Relaxed structures from a DFT study of an Al vacancy near the interface of Al2O3 on Al0.25Ga0.75N(0001)

They can include metastable forms and reference structures, such as a clean host or a free molecule. Learned potentials proposed many of the starting structures, and made any amorphous part.

A periodic cell (Al70Ga56H4N75O79, charge +2, net moment 1 μB), relaxed in r2SCAN:
284
Lattice="11.4785 0 0 -0.4415 11.47 0 -0.3357 -0.4538 23.5157" pbc="T T T"
N 3.5 0.867 0.042
N 5.589 3.148 0.078
N 2.537 3.975 0.139
N 10.958 4.782 0.114
N 7.858 5.475 0.077
N 0.82 10.079 0.088
N 0.371 1.665 0.233
N 8.733 2.385 0.16
N 4.726 6.263 0.205
N 6.945 8.574 0.193
N 6.547 0.152 0.343
N 1.74 7.067 0.3
N 10.064 7.831 0.346
N 3.967 9.307 0.267
N 9.136 10.913 0.349
Al 5.175 1.438 0.748
Ga 2.197 2.158 0.743
Ga 10.482 2.997 0.743
Ga 7.356 3.701 0.685
Ga 2.582 10.602 0.741
Ga 4.333 4.437 0.761
Ga 1.224 5.231 0.8
Ga 9.584 5.986 0.807
Ga 6.557 6.74 0.765
Al 3.501 7.54 0.815
Al 5.695 9.817 0.834
Ga 10.976 11.321 0.83
Al 8.301 0.709 0.886
Ga 0.369 8.351 0.871
Ga 8.69 9.08 0.896
N 5.148 1.348 2.726
N 10.518 2.961 2.709
N 7.394 3.704 2.702
N 4.316 4.457 2.733
N 6.539 6.774 2.73
N 3.42 7.518 2.733
N 8.25 0.664 2.774
N 2.169 2.121 2.751
N 1.25 5.287 2.767
N 9.627 6.012 2.774
N 0.427 8.326 2.84
N 8.752 9.081 2.821
N 5.695 9.863 2.751
N 2.602 10.608 2.757
N 10.989 11.347 2.799
Ga 3.922 9.304 3.216
Al 6.513 0.166 3.333
Ga 5.635 3.16 3.319
Ga 2.552 3.949 3.342
Ga 7.849 5.478 3.35
Ga 4.784 6.234 3.326
Al 3.427 0.855 3.377
Ga 0.358 1.698 3.365
Ga 8.737 2.465 3.35
Ga 10.954 4.737 3.375
Al 1.692 7.026 3.363
Ga 10.095 7.803 3.383
Ga 6.995 8.538 3.38
Ga 0.876 10.125 3.445
Ga 9.184 10.879 3.393
N 6.498 0.135 5.234
N 0.266 1.76 5.32
N 8.761 2.469 5.314
N 5.599 3.132 5.287
N 2.537 3.94 5.302
N 10.929 4.722 5.34
N 7.825 5.525 5.309
N 4.827 6.265 5.288
N 1.702 7.052 5.263
N 10.11 7.879 5.341
N 7.04 8.527 5.336
N 3.23 0.682 5.412
N 9.203 10.841 5.352
N 1.03 10.305 5.486
Ga 8.296 0.681 5.93
Ga 5.136 1.339 5.938
Ga 7.39 3.711 5.918
Ga 4.311 4.453 5.896
Ga 9.621 6.044 5.922
Al 6.554 6.779 5.904
Ga 3.461 7.464 5.902
Al 8.783 9.091 5.939
Ga 5.751 9.836 5.902
Ga 11.383 -0.006 6.004
Ga 2.017 2.189 5.993
Al 10.467 2.988 5.96
Ga 1.218 5.238 5.955
Ga 0.428 8.355 5.968
N 2.405 10.737 5.985
N 2.474 10.69 7.564
N 4.25 4.511 7.825
N 6.524 6.815 7.782
N 3.42 7.648 7.807
N 8.736 9.114 7.824
N 5.555 9.882 7.8
N -0.107 -0.007 7.937
N 8.254 0.717 7.876
N 5.126 1.452 7.854
N 2.006 2.271 7.94
N 10.465 2.932 7.864
N 7.414 3.708 7.865
N 1.236 5.255 7.918
N 9.604 6.034 7.857
N 0.338 8.344 7.885
Ga 5.61 3.252 8.445
Ga 4.76 6.308 8.41
Ga 6.95 8.614 8.438
Al 3.817 9.411 8.351
Ga 6.477 0.21 8.499
Ga 3.347 0.98 8.471
Al 8.722 2.463 8.475
Al 2.551 4.004 8.494
Ga 10.886 4.742 8.518
Ga 7.831 5.53 8.471
Ga 1.659 7.073 8.508
Ga 10.038 7.808 8.515
Ga 0.74 10.134 8.504
Ga 9.154 10.9 8.523
Al 0.285 1.727 8.579
N 4.743 6.304 10.316
N 3.806 9.46 10.257
N 6.431 0.22 10.436
N 3.336 0.904 10.429
N 8.754 2.477 10.353
N 5.582 3.289 10.369
N 2.635 4.002 10.389
N 7.793 5.555 10.412
N 10.041 7.782 10.449
N 6.903 8.721 10.354
N 0.276 1.705 10.506
N 10.858 4.718 10.479
N 1.678 7.055 10.46
N 0.829 10.076 10.454
N 9.184 10.902 10.456
Ga 7.386 3.733 10.925
Ga 1.218 5.223 10.898
Ga 3.475 7.636 10.947
Ga 5.096 1.53 11.013
Al 4.364 4.583 10.991
Ga 6.483 6.882 10.958
Ga 8.718 9.125 11.013
Al 5.552 9.931 10.958
Ga 8.245 0.699 11.079
Ga 2.06 2.251 11.071
Al 10.432 2.953 11.064
Ga 0.32 8.281 11.14
Al 2.524 10.624 11.082
Ga -0.086 -0.163 11.19
Ga 9.522 6.029 11.185
H 8.225 0.672 12.61
O 7.325 3.379 12.748
O 4.735 4.783 12.742
O 1.165 5.01 12.716
O 6.589 7.375 12.711
O 3.863 7.509 12.744
O 5.279 9.93 12.69
O 4.717 2.027 12.825
O 9.056 8.963 12.821
O 10.391 2.997 12.876
O 2.565 10.788 12.865
O 1.86 2.438 12.981
O 8.99 6.113 13.005
O 0.228 7.881 13.026
O -0.252 10.719 12.97
Al 5.682 3.39 13.628
Al 8.145 7.651 13.562
Al 0.498 3.591 13.678
Al 5.311 8.329 13.686
Al 8.743 2.864 13.764
Al 3.986 6.067 13.781
Al 0.838 6.389 13.787
Al 4.131 10.777 13.831
Al 3.308 2.168 13.979
Al 10.565 9.183 13.956
Al 1.134 11.143 14.173
O 8.703 1.282 14.612
O -0.358 5.348 14.588
O 2.412 6.187 14.645
O 6.963 8.58 14.749
O 5.568 0.41 14.807
O 4.152 3.529 14.831
Al 9.338 5.71 14.798
O 5.099 6.807 14.896
O 4.233 9.333 14.851
O 3.13 0.653 14.951
O 9.612 7.606 14.978
O 0.456 0.798 15.059
O 6.706 2.916 15.074
O 9.035 3.962 15.063
O 0.747 9.636 15.108
O 9.48 10.198 15.114
Al 10.177 0.451 15.259
Al 7.064 1.089 15.438
O 0.869 3.356 15.403
O 7.523 5.862 15.512
Al 8.007 9.555 15.847
Al 6.509 7.245 16.001
Al 7.505 4.146 16.181
Al 4.541 0.753 16.35
Al -0.109 4.746 16.335
Al 2.365 6.358 16.419
O 7.282 11.023 16.419
Al 4.037 9.037 16.543
Al 0.561 1.933 16.556
Al 4.351 3.864 16.575
O 2.527 8.107 16.731
O 10.32 1.288 16.781
O 9.751 5.697 16.817
Al 0.997 9.113 16.768
O 0.744 6.156 16.865
Al 9.654 7.479 16.909
O 6.163 1.351 17.04
O 7.993 8.174 16.975
O 3.816 2.262 17.107
O 5.931 4.425 17.216
O 5.312 7.95 17.219
O 3.273 5.116 17.288
O 10.814 8.784 17.3
O 3.966 10.664 17.299
O -0.196 3.417 17.557
O 8.492 3.707 17.671
Al 7.168 0.3 17.943
O 1.531 1.325 17.997
Al 9.614 2.386 17.958
O 1.579 9.803 18.365
Al 9.084 5.25 18.56
O 8.494 1.109 18.667
Al 3.25 2.218 18.781
O 9.735 7.114 18.87
Al 5.076 7.578 18.94
Al 5.894 4.536 19.034
Al 10.287 9.21 18.974
Al 1.53 -0.09 19.104
O 5.909 10.71 19.098
O 2.113 3.586 19.215
Al 2.928 5.217 19.242
O 8.694 10.017 19.232
Al 4.094 10.568 19.213
O -0.621 10.923 19.186
Al 0.286 3.358 19.339
O 4.655 5.913 19.317
O 3.753 8.727 19.289
O 1.69 6.559 19.36
O 3.404 0.522 19.483
O 10.567 2.059 19.485
O 4.794 3.176 19.518
O 10.643 4.836 19.52
Al 1.952 8.362 19.528
Al 9.857 0.39 19.572
O 7.526 5.119 19.577
Al -0.174 6.573 19.699
Al 7.114 9.606 19.733
O 6.501 8.009 19.814
O 0.125 8.432 19.963
O 1.59 -0.355 21.036
O 6.712 1.961 21.237
O 0.553 3.507 21.229
O 3.041 5.027 21.184
O 3.996 10.525 21.212
O 9.309 0.519 21.306
Al 5.227 2.83 21.379
O 5.799 4.647 21.437
O 2.053 8.571 21.363
Al 3.192 0.367 21.545
O 3.42 2.191 21.455
O 8.933 3.75 21.477
Al 7.594 5.028 21.5
O 10.839 6.282 21.473
O 7.244 9.666 21.512
O 8.033 6.824 21.618
O 4.837 7.54 21.619
Al 0.479 9.505 21.627
Al 10.596 4.454 21.693
Al 6.64 7.976 21.745
O 10.038 9.185 21.653
Al 8.336 2.021 21.768
Al 2.244 3.537 21.757
Al 4.478 5.79 21.838
Al 3.683 8.906 21.891
Al 9.644 7.445 22.025
Al 8.761 10.386 22.034
H 0.037 1.179 22.726
H 6.231 -0.297 22.831
H 1.347 6.642 22.794

A periodic cell (Al70Ga56H4N75O79, charge +1, net moment 2 μB), relaxed in r2SCAN:
284
Lattice="11.4785 0 0 -0.4415 11.47 0 -0.3357 -0.4538 23.5157" pbc="T T T"
N 3.515 0.88 0.041
N 5.603 3.183 0.035
N 2.547 4.008 0.117
N 10.97 4.798 0.119
N 7.871 5.5 0.071
N 0.845 10.1 0.108
N 0.371 1.675 0.216
N 8.746 2.4 0.156
N 4.73 6.294 0.215
N 6.951 8.594 0.196
N 6.569 0.159 0.321
N 1.755 7.098 0.318
N 3.974 9.331 0.268
N 10.079 7.85 0.353
N 9.155 10.926 0.358
Al 5.21 1.462 0.712
Ga 2.198 2.187 0.708
Ga 7.373 3.724 0.681
Ga 10.495 3.01 0.751
Ga 4.342 4.462 0.758
Ga 1.24 5.261 0.804
Ga 9.597 6.004 0.815
Ga 6.565 6.762 0.776
Ga 2.612 10.616 0.801
Ga 10.997 11.334 0.85
Al 8.314 0.722 0.887
Al 3.516 7.582 0.862
Ga 0.384 8.376 0.898
Ga 8.696 9.094 0.909
Al 5.691 9.832 0.864
N 5.215 1.398 2.648
N 2.163 2.175 2.678
N 10.535 2.973 2.713
N 7.424 3.729 2.686
N 4.333 4.481 2.722
N 6.551 6.793 2.733
N 8.272 0.679 2.772
N 1.257 5.32 2.764
N 9.642 6.028 2.776
N 3.431 7.561 2.76
N 8.76 9.093 2.829
N 5.698 9.881 2.756
N 2.639 10.648 2.821
N -0.467 11.354 2.821
N 0.435 8.355 2.865
Al 6.524 0.182 3.324
Al 3.484 0.962 3.296
Ga 5.665 3.193 3.311
Ga 2.562 3.98 3.331
Ga 4.786 6.264 3.336
Ga 0.388 1.71 3.36
Ga 8.753 2.477 3.353
Ga 10.971 4.752 3.381
Ga 7.86 5.501 3.351
Al 1.709 7.055 3.384
Ga 10.102 7.818 3.399
Ga 6.992 8.565 3.396
Ga 9.195 10.889 3.401
Ga 3.952 9.327 3.468
Ga 0.913 10.147 3.49
N 6.498 0.139 5.225
N 3.465 1.191 5.152
N 0.307 1.734 5.324
N 8.783 2.463 5.317
N 5.672 3.222 5.273
N 2.537 4.013 5.287
N 10.941 4.718 5.347
N 7.836 5.543 5.308
N 4.824 6.293 5.294
N 1.703 7.077 5.284
N 7.013 8.544 5.348
N 10.069 7.861 5.355
N 9.192 10.833 5.358
N 0.954 10.174 5.609
Ga 3.502 7.613 5.845
Ga 5.569 9.797 5.825
Ga 8.269 0.664 5.919
Ga 5.198 1.431 5.89
Ga 2.074 2.233 5.944
Ga 7.427 3.736 5.915
Ga 4.323 4.493 5.876
Ga 9.615 6.03 5.925
Al 6.549 6.79 5.896
Al 8.74 9.086 5.944
Ga 11.347 -0.017 6.025
Al 10.494 2.972 5.954
Ga 1.234 5.273 5.953
Ga 0.368 8.286 6.011
N 2.127 10.683 6.233
N 2.343 10.545 7.647
N 5.109 1.424 7.831
N 4.243 4.486 7.817
N 6.509 6.797 7.782
N 3.402 7.619 7.804
N 8.712 9.094 7.836
N 5.501 9.864 7.782
N 8.235 0.698 7.874
N 2.01 2.23 7.913
N 10.465 2.903 7.864
N 7.408 3.687 7.869
N 1.228 5.223 7.925
N 9.583 5.997 7.865
N 0.288 8.274 7.932
N 11.349 -0.04 7.959
Ga 3.337 0.935 8.45
Ga 5.597 3.226 8.429
Ga 4.736 6.29 8.389
Ga 6.907 8.611 8.414
Al 3.795 9.353 8.387
Ga 6.45 0.175 8.467
Al 8.714 2.439 8.467
Al 2.548 3.969 8.477
Ga 10.878 4.716 8.514
Ga 7.807 5.509 8.471
Ga 1.655 7.037 8.51
Ga 9.99 7.765 8.533
Ga 9.121 10.881 8.526
Al 0.287 1.697 8.569
Ga 0.65 10.053 8.582
N 4.727 6.28 10.309
N 6.879 8.704 10.346
N 3.784 9.43 10.284
N 6.411 0.196 10.42
N 3.319 0.868 10.42
N 8.743 2.454 10.35
N 5.569 3.263 10.361
N 2.625 3.971 10.382
N 7.774 5.532 10.416
N 0.266 1.679 10.505
N 10.844 4.694 10.482
N 1.663 7.026 10.474
N 10.01 7.753 10.468
N 0.793 10.039 10.508
N 9.162 10.881 10.465
Ga 7.371 3.707 10.914
Ga 1.207 5.193 10.893
Ga 6.464 6.866 10.949
Ga 5.08 1.503 10.998
Al 4.354 4.56 10.979
Ga 3.46 7.604 10.953
Ga 8.691 9.103 11.014
Al 5.534 9.912 10.957
Ga 8.218 0.678 11.071
Ga 2.051 2.222 11.062
Al 10.421 2.928 11.058
Al 2.502 10.596 11.095
Ga -0.115 -0.181 11.211
Ga 9.501 5.999 11.188
Ga 0.295 8.238 11.155
H 8.183 0.664 12.603
O 7.318 3.365 12.743
O 4.725 4.764 12.736
O 1.158 4.988 12.717
O 6.58 7.363 12.708
O 5.272 9.919 12.694
O 4.708 2.009 12.82
O 3.859 7.493 12.75
O 9.042 8.954 12.826
O 10.383 2.977 12.876
O 2.554 10.78 12.878
O 1.853 2.416 12.979
O 8.979 6.1 13.015
O 0.217 7.864 13.043
O -0.275 10.719 12.996
Al 5.676 3.373 13.62
Al 8.134 7.638 13.56
Al 0.494 3.568 13.673
Al 5.303 8.316 13.686
Al 8.735 2.856 13.762
Al 3.985 6.048 13.781
Al 0.834 6.37 13.788
Al 4.128 10.767 13.834
Al 3.302 2.156 13.977
Al 10.552 9.171 13.965
Al 1.126 11.137 14.18
O 8.699 1.273 14.611
O -0.366 5.337 14.589
O 2.409 6.173 14.643
O 5.562 0.403 14.81
O 4.149 3.516 14.831
Al 9.333 5.704 14.805
O 6.957 8.569 14.75
O 5.094 6.79 14.9
O 4.23 9.323 14.856
O 3.125 0.651 14.962
O 9.609 7.603 14.982
O 0.453 0.794 15.068
O 6.7 2.909 15.072
O 9.027 3.953 15.062
O 0.746 9.631 15.114
O 9.474 10.192 15.124
Al 10.175 0.445 15.26
Al 7.059 1.082 15.436
O 0.868 3.349 15.399
O 7.519 5.855 15.516
Al 8 9.546 15.848
Al 6.505 7.237 16.004
Al 7.5 4.138 16.183
Al -0.107 4.744 16.332
Al 4.536 0.754 16.355
Al 2.367 6.357 16.416
O 7.274 11.016 16.419
Al 0.561 1.93 16.56
Al 4.351 3.861 16.576
Al 4.037 9.038 16.55
O 2.527 8.105 16.73
O 10.314 1.292 16.778
O 9.752 5.696 16.813
Al 0.999 9.11 16.772
O 0.745 6.157 16.857
Al 9.654 7.479 16.914
O 6.165 1.351 17.039
O 7.99 8.168 16.976
O 3.819 2.263 17.12
O 5.932 4.42 17.219
O 5.315 7.952 17.219
O 3.273 5.115 17.282
O 10.814 8.786 17.3
O 3.97 10.666 17.301
O -0.193 3.418 17.554
O 8.493 3.708 17.671
Al 7.17 0.3 17.942
O 1.525 1.329 17.997
Al 9.615 2.389 17.958
O 1.58 9.807 18.364
Al 9.089 5.254 18.559
O 8.498 1.109 18.664
Al 3.274 2.233 18.804
O 9.737 7.118 18.863
Al 5.082 7.59 18.945
Al 5.899 4.548 19.043
Al 10.297 9.219 18.975
Al 1.538 -0.082 19.105
O 5.914 10.714 19.102
O 2.12 3.595 19.217
Al 2.937 5.228 19.242
O 8.701 10.021 19.224
Al 4.099 10.573 19.221
O -0.615 10.932 19.187
Al 0.289 3.367 19.338
O 4.661 5.924 19.299
O 3.755 8.735 19.278
O 1.695 6.566 19.354
O 3.409 0.527 19.477
O 10.566 2.068 19.485
O 4.801 3.19 19.527
O 10.652 4.847 19.505
Al 1.955 8.369 19.532
Al 9.861 0.395 19.573
O 7.534 5.132 19.574
Al -0.172 6.579 19.698
Al 7.125 9.615 19.738
O 6.507 8.021 19.817
O 0.129 8.434 19.961
O 1.597 -0.345 21.036
O 6.728 1.989 21.222
O 0.558 3.523 21.222
O 3.056 5.046 21.176
O 3.999 10.532 21.205
O 9.316 0.528 21.305
O 3.42 2.201 21.443
Al 5.241 2.852 21.409
O 5.806 4.68 21.429
O 2.06 8.582 21.362
O 8.945 3.769 21.475
Al 7.604 5.051 21.506
O 10.841 6.29 21.469
O 7.264 9.678 21.513
Al 3.197 0.375 21.558
O 8.047 6.848 21.616
O 4.842 7.56 21.614
Al 2.252 3.558 21.746
Al 10.605 4.466 21.709
O 10.058 9.202 21.66
Al 0.495 9.521 21.651
Al 8.348 2.038 21.769
Al 6.647 7.993 21.759
Al 4.481 5.814 21.857
Al 3.685 8.922 21.91
Al 9.659 7.461 22.036
Al 8.778 10.399 22.047
H 0.011 1.173 22.711
H 6.271 -0.325 22.811
H 1.376 6.685 22.812

A periodic cell (Al70Ga56H4N75O79, charge -3), relaxed in r2SCAN:
284
Lattice="11.4785 0 0 -0.4415 11.47 0 -0.3357 -0.4538 23.5157" pbc="T T T"
N 5.578 3.184 0.007
N 0.802 10.092 0.042
N 8.723 2.398 0.145
N 2.531 4.005 0.11
N 10.953 4.796 0.123
N 7.847 5.497 0.058
N 0.349 1.685 0.168
N 4.715 6.288 0.196
N 6.925 8.591 0.171
N 3.954 9.327 0.24
N 6.543 0.165 0.282
N 1.738 7.079 0.254
N 10.043 7.846 0.315
N 9.113 10.919 0.318
Al 5.18 1.455 0.722
Ga 2.173 2.178 0.721
Ga 7.349 3.721 0.706
Ga 10.477 3.002 0.768
Ga 4.321 4.462 0.786
Ga 1.229 5.26 0.827
Ga 9.573 6.007 0.83
Ga 6.539 6.768 0.8
Ga 2.568 10.623 0.782
Ga 10.96 11.342 0.815
Al 8.283 0.715 0.889
Al 3.485 7.573 0.853
Ga 0.362 8.355 0.863
Ga 8.67 9.092 0.919
Al 5.669 9.84 0.863
N 5.189 1.395 2.628
N 2.135 2.176 2.658
N 10.509 2.975 2.706
N 7.392 3.73 2.684
N 4.315 4.482 2.727
N 6.518 6.804 2.74
N 3.389 7.543 2.71
N 5.681 9.903 2.719
N 2.558 10.674 2.705
N 10.948 11.382 2.728
N 8.244 0.687 2.755
N 1.238 5.301 2.761
N 9.609 6.019 2.767
N 0.401 8.3 2.773
N 8.73 9.092 2.82
Al 6.497 0.182 3.345
Al 3.444 0.943 3.358
Ga 0.371 1.691 3.364
Ga 8.73 2.475 3.367
Ga 5.628 3.174 3.35
Ga 2.546 3.957 3.372
Ga 10.95 4.75 3.395
Ga 7.826 5.508 3.375
Ga 4.737 6.291 3.383
Al 1.686 7.053 3.388
Ga 10.089 7.821 3.414
Ga 6.944 8.596 3.437
Ga 3.866 9.373 3.404
Ga 9.18 10.895 3.42
Ga 0.833 10.128 3.467
N 3.459 1.158 5.143
N 6.517 0.181 5.238
N 4.006 9.229 5.232
N 0.303 1.732 5.311
N 8.785 2.481 5.321
N 5.682 3.217 5.293
N 2.518 4.014 5.312
N 7.813 5.542 5.321
N 4.803 6.265 5.325
N 1.661 7.041 5.278
N 10.028 7.808 5.35
N 0.63 10.08 5.295
N 10.921 4.706 5.35
N 7.034 8.55 5.372
N 9.134 10.858 5.359
Ga 8.26 0.678 5.925
Ga 5.127 1.399 5.889
Ga 2.12 2.16 5.927
Al 10.51 2.953 5.947
Ga 7.417 3.736 5.921
Ga 4.318 4.475 5.883
Ga 9.602 6.027 5.923
Al 6.523 6.81 5.905
Ga 3.435 7.614 5.91
Ga 0.37 8.37 5.935
Al 8.756 9.087 5.929
Ga 5.6 9.86 5.909
Ga -0.063 -0.097 5.954
Ga 1.223 5.28 5.952
N 4.272 4.484 7.842
N 6.536 6.802 7.805
N 8.761 9.097 7.839
N -0.075 -0.043 7.932
N 8.277 0.71 7.898
N 5.166 1.445 7.861
N 2.051 2.237 7.931
N 10.497 2.906 7.868
N 7.444 3.7 7.886
N 1.249 5.231 7.944
N 9.616 6.007 7.876
N 3.437 7.61 7.885
N 0.344 8.307 7.903
N 5.597 9.87 7.879
N 2.566 10.6 8.101
Ga 5.626 3.221 8.428
Ga 4.752 6.294 8.4
Ga 6.964 8.621 8.425
Ga 6.488 0.184 8.491
Ga 3.384 0.889 8.465
Al 0.341 1.683 8.527
Al 8.75 2.446 8.459
Al 2.571 3.962 8.466
Ga 10.912 4.718 8.496
Ga 7.84 5.522 8.461
Ga 1.685 7.066 8.5
Ga 10.069 7.794 8.497
Al 3.84 9.391 8.46
Ga 0.834 10.109 8.496
Ga 9.197 10.89 8.487
N 4.775 6.267 10.337
N 8.781 2.467 10.354
N 5.613 3.268 10.386
N 2.654 3.986 10.396
N 7.816 5.532 10.423
N 6.953 8.685 10.38
N 3.891 9.378 10.408
N 6.466 0.197 10.478
N 3.38 0.919 10.514
N 0.306 1.683 10.502
N 10.878 4.692 10.486
N 1.696 7.026 10.502
N 10.063 7.75 10.463
N 0.823 10.033 10.537
N 9.208 10.885 10.455
Ga 7.409 3.713 10.907
Ga 1.237 5.2 10.879
Ga 6.505 6.862 10.942
Ga 5.125 1.508 11.017
Ga 2.096 2.225 11.043
Al 10.465 2.925 11.034
Al 4.387 4.557 10.972
Ga 3.504 7.589 10.971
Ga 8.756 9.103 10.983
Al 5.606 9.892 10.986
Al 2.559 10.598 11.034
Ga 8.278 0.682 11.054
Ga 0.344 8.262 11.133
Ga -0.057 -0.189 11.171
Ga 9.544 6.005 11.157
H 8.32 0.737 12.593
O 4.739 4.752 12.75
O 1.151 4.981 12.727
O 6.596 7.313 12.73
O 5.375 9.882 12.744
O 7.354 3.384 12.761
O 3.87 7.453 12.793
O 9.061 8.962 12.826
O 4.769 2.02 12.873
O 10.421 2.966 12.877
O 2.6 10.79 12.898
O 1.888 2.421 12.997
O 9.008 6.104 13.012
O -0.266 10.744 13.014
O 0.224 7.88 13.069
Al 8.155 7.639 13.54
Al 5.707 3.393 13.616
Al 0.541 3.531 13.65
Al 8.778 2.842 13.736
Al 5.319 8.264 13.684
Al 3.982 6.009 13.806
Al 0.828 6.37 13.775
Al 4.181 10.707 13.802
Al 10.573 9.202 13.923
Al 3.344 2.165 13.976
Al 1.156 11.161 14.163
O 8.692 1.279 14.634
O -0.37 5.387 14.624
O 2.394 6.159 14.662
O 5.542 0.372 14.818
O 4.142 3.552 14.85
Al 9.327 5.702 14.79
O 6.961 8.54 14.758
O 5.096 6.745 14.93
O 4.237 9.286 14.859
O 3.094 0.715 15.014
O 0.448 0.811 15.05
O 9.574 7.598 15
O 6.678 2.903 15.094
O 9.031 3.944 15.053
O 0.773 9.672 15.131
O 9.481 10.185 15.124
Al 10.18 0.439 15.241
Al 7.039 1.075 15.427
O 0.849 3.36 15.396
O 7.518 5.832 15.538
Al 8.006 9.526 15.836
Al 6.504 7.219 16.007
Al 7.5 4.122 16.184
Al 4.501 0.748 16.347
Al -0.122 4.736 16.327
Al 2.346 6.339 16.428
O 7.263 10.992 16.401
Al 0.558 1.922 16.542
Al 4.024 9.019 16.548
Al 4.358 3.861 16.589
O 2.506 8.091 16.735
O 10.315 1.263 16.774
O 9.74 5.69 16.829
Al 0.993 9.126 16.773
O 0.744 6.109 16.924
Al 9.641 7.473 16.907
O 6.149 1.325 17.035
O 7.979 8.164 16.99
O 3.824 2.268 17.144
O 5.938 4.41 17.242
O 5.308 7.941 17.217
O 3.277 5.115 17.289
O 10.812 8.772 17.296
O 3.95 10.651 17.289
O -0.213 3.394 17.54
O 8.493 3.688 17.664
Al 7.165 0.276 17.923
Al 9.619 2.373 17.941
O 1.5 1.309 17.978
O 1.573 9.809 18.36
O 8.489 1.099 18.638
Al 9.08 5.24 18.553
Al 3.295 2.242 18.835
O 9.724 7.134 18.866
Al 5.067 7.578 18.941
Al 10.27 9.188 18.982
Al 1.519 -0.084 19.096
Al 5.896 4.545 19.071
O 5.9 10.697 19.081
O 2.104 3.589 19.189
Al 2.93 5.216 19.242
O 3.742 8.726 19.242
O 8.674 10.016 19.178
Al 4.08 10.566 19.21
O -0.636 10.909 19.18
Al 0.275 3.367 19.328
O 4.652 5.915 19.29
O 1.699 6.559 19.365
O 3.403 0.524 19.45
O 10.56 2.054 19.476
O 4.794 3.19 19.533
O 10.652 4.849 19.458
Al 1.949 8.364 19.523
Al 9.844 0.381 19.557
O 7.539 5.122 19.569
Al -0.178 6.568 19.682
Al 7.109 9.591 19.711
O 6.501 7.999 19.79
O 0.129 8.419 19.942
O 1.583 -0.343 21.003
O 6.721 2.005 21.194
O 0.546 3.54 21.203
O 3.052 5.029 21.16
O 3.979 10.525 21.17
O 9.281 0.517 21.276
O 2.054 8.594 21.332
O 3.391 2.201 21.398
Al 5.23 2.851 21.449
O 5.797 4.684 21.397
O 10.809 6.277 21.442
O 8.943 3.764 21.463
Al 7.595 5.046 21.532
O 7.233 9.669 21.476
Al 3.178 0.372 21.561
O 8.02 6.842 21.588
O 4.819 7.554 21.572
O 10.011 9.192 21.585
Al 0.477 9.52 21.635
Al 10.595 4.461 21.748
Al 8.331 2.035 21.777
Al 2.236 3.557 21.763
Al 6.624 7.987 21.762
Al 4.468 5.81 21.861
Al 3.671 8.922 21.912
Al 9.628 7.455 22.015
Al 8.74 10.388 22.029
H -0.005 1.211 22.663
H 6.246 -0.309 22.774
H 1.362 6.638 22.751
N 3.158 0.432 23.509
